Simulation summary

Sr₃Fe₄O₉ (Im3̄, No. 204) / r2SCAN+U, by a search for non-collinear orders / total magnetization from a noncollinear calculation: 0.00 μB per formula unit
SrCu2O3 (Cmmm) / r2SCAN+U, by a search for non-collinear orders / total magnetization from a noncollinear calculation: 0.00 μB per formula unit
Cu₅FeSc₆O₁₃ (P6̄m2, No. 187) / r2SCAN+U, by a search for non-collinear orders / total magnetization from a noncollinear calculation: 0.00 μB per formula unit
Ba3SrAl2Os2O12 (Pn-3m) / r2SCAN, by a search for non-collinear orders / total magnetization from a noncollinear calculation: 0.00 μB per formula unit
K₃OsNb₂O₉ (P3̄m1, No. 164) / r2SCAN, by a search for non-collinear orders / total magnetization from a noncollinear calculation: 0.00 μB per formula unit
CoMnSc₂O₆ (P31m, No. 157) / r2SCAN+U, by a search for non-collinear orders / total magnetization from a noncollinear calculation: 0.00 μB per formula unit
iron(III) fluoride (P6/mmm, No. 191) / r2SCAN+U, by a search for non-collinear orders / total magnetization from a noncollinear calculation: 0.00 μB per formula unit
CdMn3O4 (P-43m) / r2SCAN+U, by a search for non-collinear orders / total magnetization from a noncollinear calculation: 0.00 μB per formula unit
YCu₃GaTc₃O₁₂ (R3̄, No. 148) / r2SCAN+U, by a search for non-collinear orders / total magnetization from a noncollinear calculation: 2.68 μB per formula unit
h-yttrium manganite (P6₃cm, No. 185) / r2SCAN, by a search for non-collinear orders / total magnetization from a noncollinear calculation: 0.00 μB per formula unit
Ca₂Cu₃Mn₃Tc₈O₂₄ (Pm3̄, No. 200) / r2SCAN+U, by a search for non-collinear orders / total magnetization from a noncollinear calculation: 8.48 μB per formula unit
CaMnIrO6 (P-31c) / r2SCAN, by a search for non-collinear orders / total magnetization from a noncollinear calculation: 0.00 μB per formula unit
NaCuMn₂Se₃ (Cmcm, No. 63) / r2SCAN, by a search for non-collinear orders / total magnetization from a noncollinear calculation: 0.00 μB per formula unit
MnRu2O6 (P-31m) / r2SCAN+U, by a search for non-collinear orders / total magnetization from a noncollinear calculation: 1.00 μB per formula unit
Fe₄SI₆ (C2, No. 5) / r2SCAN+U+rVV10, by a search for non-collinear orders / total magnetization from a noncollinear calculation: 0.00 μB per formula unit
MoTcO₅ (C2, No. 5) / r2SCAN+U, by a search for non-collinear orders / total magnetization from a noncollinear calculation: 0.00 μB per formula unit
Fe₃ScO₆ (Ia3̄, No. 206) / r2SCAN+U, by a search for non-collinear orders / total magnetization from a noncollinear calculation: 0.00 μB per formula unit
ZrMoO₄ (I4₁/amd, No. 141) / r2SCAN+U, by a search for non-collinear orders / total magnetization from a noncollinear calculation: 2.00 μB per formula unit
Rb₂GeIr₃O₁₂ (R3̄m, No. 166) / r2SCAN, by a search for non-collinear orders / total magnetization from a noncollinear calculation: 0.00 μB per formula unit
NaBaTi₅OsO₁₄ (R3m, No. 160) / r2SCAN+U, by a search for non-collinear orders / total magnetization from a noncollinear calculation: 0.00 μB per formula unit
Na₄CrOsW₂O₁₂ (P1̄, No. 2) / r2SCAN+U, by a search for non-collinear orders / total magnetization from a noncollinear calculation: 0.00 μB per formula unit
ferric titanate (Pm, No. 6) / r2SCAN+U, by a search for non-collinear orders / total magnetization from a noncollinear calculation: 0.00 μB per formula unit
Ba3MnIr3O14 (Cm) / r2SCAN, by a search for non-collinear orders / total magnetization from a noncollinear calculation: 0.78 μB per formula unit
nickel orthotitanate (Fd3̄m, No. 227) / r2SCAN+U, by a search for non-collinear orders / total magnetization from a noncollinear calculation: 4.00 μB per formula unit